Calculated properties

compound, system, functional, remark, change in adsorption energy from the clean surface (positive if weaker) [eV]
HCOO on Ir(211) with 1.6 preadsorbed MeCp ligands per nm², slab area 1.82 × 10⁻¹⁴ cm² per cell, RPBE//rev-vdW-DF2, the same calculation in rev-vdW-DF2 missed its lab check on clean surfaces; the clean surface's cell may differ in width, 0.07
CH2CH2OH adsorbed on the Mo(110) surface precovered with 2.9 × 10^14 (CH3)3CN/cm², slab area 1.75 × 10⁻¹⁴ cm² per cell, rev-vdW-DF2, this method missed its lab check on clean surfaces; the clean surface was searched harder than the layer; the clean surface's cell may differ in width, 0.60
N2H4 adsorbed on the (10-15) surface of ruthenium precovered with 1.2 dmbd per nm², "1.69 nm² cell, dmbd: 2,3-dimethylbutadiene", r2SCAN+rVV10//rev-vdW-DF2, the same calculation in rev-vdW-DF2 missed its lab check on clean surfaces; the clean surface's cell may differ in width, 0.18
RhCp(CO)2 adsorbed on Rh(211) precovered with 7.9 O per nm², slab area 1.78 × 10⁻¹⁴ cm² per cell, optB88-vdW//rev-vdW-DF2, "the same calculation in rev-vdW-DF2 missed its lab check on clean surfaces; the layer rearranges into a higher form than its reference, and a lower one may exist; an adsorbate's ring lies on the surface, and has nearly left its metal; a bond is so stretched that an adsorbate may be little more than its pieces; it may split as it lands", 2.63
HI adsorbed on Si-terminated Mo3Si(110) precovered with 6.7 I per nm², slab area 1.35 × 10⁻¹⁴ cm² per cell, optB88-vdW//rev-vdW-DF2, the same calculation in rev-vdW-DF2 missed its lab check on clean surfaces; an adsorbed state may be short-lived; it binds differently on the clean surface, 0.21
Mo(CO)6* on Si-terminated tetragonal MoSi2(112) with Cl* preadsorbed at 6.1 nm⁻², slab area 1.65 × 10⁻¹⁴ cm² per cell, r2SCAN+rVV10//rev-vdW-DF2, the same calculation in rev-vdW-DF2 missed its lab check on clean surfaces; the surface itself rearranges; an adsorbed state may be short-lived; the search may have missed a lower arrangement of the layer; may include a further rebuilding of the surface; it binds differently on the clean surface, 0.03
Ni(CH2CHCH2)Cp adsorbed on Ni-terminated δ-Ni2Si(100) (axes b < a < c) precovered with 1.9 CH2CHCH2 per nm², slab area 1.05 × 10⁻¹⁴ cm² per cell, rev-vdW-DF2, this method missed its lab check on clean surfaces; it binds differently on the clean surface, 1.22